| crystal | symmetry | system | functional | remark | result |
|---|---|---|---|---|---|
| Mg2V2O7 | C2/m, #12 | - | r2SCAN meta-GGA | - | phonon free energy Fph(50 K) 75 meV/atom; phonon free energy Fph(100 K) 74 meV/atom; phonon free energy Fph(200 K) 65 meV/atom; phonon free energy Fph(298 K) 50 meV/atom; phonon free energy Fph(600 K) -31 meV/atom; phonon free energy Fph(1000 K) -193 meV/atom |
| In3GaO6 | Ia-3, #206 | hole carriers | r2SCAN + spin-orbit coupling | - | Seebeck coefficient at 600 K and a carrier concentration of 1e+18 cm⁻³ 838 μV/K; Seebeck coefficient at 600 K and a carrier concentration of 1e+19 cm⁻³ 640 μV/K; Seebeck coefficient at 600 K and a carrier concentration of 1e+20 cm⁻³ 441 μV/K; Seebeck coefficient at 600 K and a carrier concentration of 1e+21 cm⁻³ 244 μV/K |
| MoAl12 | Im-3, #204 | - | r2SCAN meta-GGA | - | volume per atom 16.5 Å3/atom |
| NaSmSe2 | R-3m | holes | HSE06 hybrid DFT | - | maximum power factor divided by relaxation time at 300 K 17 ×10¹⁰ W/(m K² s); maximum power factor divided by relaxation time at 600 K 40 ×10¹⁰ W/(m K² s); maximum power factor divided by relaxation time at 900 K 64 ×10¹⁰ W/(m K² s) |
| Mg3RhAu2In3 | P-62m, #189 | - | r2SCAN meta-GGA | - | ħω_p,a 5.5 eV; plasma frequency ωp along c 4.2 eV |
| Ba4BiAsO | I4mm, #107 | - | r2SCAN + spin-orbit coupling | The undoped crystal's own electrons and holes change the coefficient by 10 μV/K or more up to 10¹⁸ per cm³ at 600 K and up to 10¹⁹ at 900 K, and the second set's often at heavier doping and lower temperature too. Those values hang on the gap, and on giving electrons and holes the same relaxation time. r2SCAN usually makes a gap too narrow. HSE06 gives these bands a gap of 0.70 eV | Seebeck coefficient S (undoped, DOS scattering, 300 K) -131 μV/K; Seebeck coefficient S (undoped, DOS scattering, 600 K) -107 μV/K; Seebeck coefficient S (undoped, DOS scattering, 900 K) -91 μV/K |
| Ca3TeS2 | P-3m1, #164 | hole carriers | r2SCAN + spin-orbit coupling | - | maximum power factor divided by relaxation time at 300 K 4.2 ×10¹⁰ W/(m K² s); maximum power factor divided by relaxation time at 600 K 8.4 ×10¹⁰ W/(m K² s); maximum power factor divided by relaxation time at 900 K 12 ×10¹⁰ W/(m K² s) |
| CdSiN2 | I-42d, #122 | - | r2SCAN meta-GGA | - | dNN(Si–N) 1.75 Å; dNN(Cd–N) 2.28 Å |
| YWO4 | C2, #5 | - | r2SCAN+U | - | calculated energy gap 0.85 eV |
| Cu2MgSiSeS3 | Cm | electrons | r2SCAN + spin-orbit coupling | - | (S²σ/τ)_max at T = 300 K subject to abs(S) ≥ 100 μV/K 2.0 ×10¹⁰ W/(m K² s) |
| Pb2(BO3)Br | P321, #150 | - | r2SCAN meta-GGA | - | maximum e33 over all directions 0.04 C m⁻²; max. longitudinal piezo coefficient d 1.4 pC/N; maximum shear piezoelectric coefficient d 8.0 pC/N; magnitude of the hydrostatic piezoelectric coefficient dh 0.0 pC/N; effective g33 along the optimum direction 14.3 mV m/N; maximum thickness-mode electromechanical coupling coefficient k_t² 0.0 % |
| Ga3AsTeSe2 | Cm, #8 | temperature: 600 K | r2SCAN+rVV10 | - | frequency below which phonons contribute 50% of κL in 100 nm grains 54 1/cm; frequency below which phonons contribute 90% of κL in 100 nm grains 97 1/cm |
| BaDyFe4O7 | P1, #1 | temperature: 300 K | r2SCAN+U | - | frequency below which phonons contribute 50% of κL in 100 nm grains 49 1/cm; frequency below which phonons contribute 90% of κL in 100 nm grains 232 1/cm |
| Ba2SrAl2As4 | C2/m | at 300 K | r2SCAN+rVV10 | - | κ_lat 2.6 W/m·K; lattice thermal conductivity without isotope scattering 2.6 W/m·K; lattice thermal conductivity of a polycrystal with 100 nm grains 1.8 W/m·K; lattice thermal diffusivity 1.9 mm²/s; isochoric heat capacity Cv 1.40 MJ/(m³ K); heat-capacity-weighted phonon–phonon linewidth in per cent of frequency 1.5 |
| InS | I4/mmm | electrons | r2SCAN + spin-orbit coupling | The undoped crystal's own electrons and holes change the coefficient by 10 μV/K or more up to 10¹⁹ per cm³ at 600 K and up to 10²⁰ at 900 K, and the second set's often at heavier doping and lower temperature too. Those values hang on the gap, and on giving electrons and holes the same relaxation time. r2SCAN usually makes a gap too narrow. HSE06 gives these bands a gap of 0.63 eV | maximum power factor divided by relaxation time at 300 K 9.1 ×10¹⁰ W/(m K² s); maximum power factor divided by relaxation time at 600 K 27 ×10¹⁰ W/(m K² s); maximum power factor divided by relaxation time at 900 K 49 ×10¹⁰ W/(m K² s) |
| Cu2HgGeTeS3 | Cm, #8 | electron transport | HSE06 + spin-orbit coupling | - | maximum power factor divided by relaxation time at 300 K 2.3 ×10¹⁰ W/(m K² s); maximum power factor divided by relaxation time at 600 K 8.1 ×10¹⁰ W/(m K² s); maximum power factor divided by relaxation time at 900 K 17 ×10¹⁰ W/(m K² s) |